First-principles data

When Cu_Rh in Al1 Mg1 Pt1 Rh1 (F4̄3m, No. 216) (1 of 8 replaced) is calculated with r2SCAN, the density of states within about 0.4 eV of the Fermi level is 0.372 states/eV per atom.

We ran HSE06 on Zn_Ir (next to 1 Cr and 11 Ir) in Cr1 Ir8 (I4/mmm, No. 139) (1 of 24 replaced) and found that its density of states within about 0.4 eV of the Fermi level is 0.682 states/eV per atom.